Simulation summary

rev-vdW-DF2 predicts that substitutional Li (Li<sub>C</sub>) (site 1 of 2) in graphite (C) in No. 194 (3.57% Li-doped) (remark: doubtful: the cell's symmetry or starting geometry may have kept it from a lower structure) has a net spin moment of the cell of 3 μB and a largest spin moment on one atom of 0.417 μB.

WC predicts that the (11-20) surface plane of Ag1 Co1 in No. 187 (film 8.0 angstroms in thickness) has a work function of 4.06 eV.

PBEsol gives the (010) surface of orthorhombic ZnSiN2 in Pna21 (9.4 Å film) a mean distance to the nearest neighbour of 1.776 Å, a distance between the film's outermost nuclei of 8.237 Å and a shortest distance between two atoms of 1.652 Å.

LDA gives a neutral vacancy on the Sn sublattice (V<sub>Sn</sub>) in ilmenite CdSnO<sub>3</sub> in No. 148 (40-atom supercell) a net spin moment of the cell of 4 μB and a largest spin moment on one atom of 0.411 μB.

optB88-vdW predicts that a neutral vacancy on the Si sublattice (V<sub>Si</sub>) in Si2 Ta1 Ti1 in No. 187 (pure-element reservoirs, 36-atom supercell) (remark: doubtful: it includes the strain energy of another functional's geometry) has a formation energy of 1.40 eV.

LDA predicts that Cu on the Pd site (Cu<sub>Pd</sub>) in pyrite-type PdSe<sub>2</sub> (12.5% Cu-doped) has a density of states within about 0.4 eV of the Fermi level of 0.555 states/eV per atom.

PBE+D3 predicts that the (11-20) surface plane of ordered Sn<sub>0.5</sub>Ge<sub>0.25</sub>Si<sub>0.25</sub> in No. 160 (4.3 Å film with H-terminated surfaces) has a surface energy relative to the bulk and H2 molecules of 0.410 J/m².

PBE predicts that In substituting for Si (site 2 of 2) in SnGe2Si3N8 in C2 (1 in 6) (remark: doubtful: the cell isn't fully relaxed) has a substitution energy of 4.48 eV.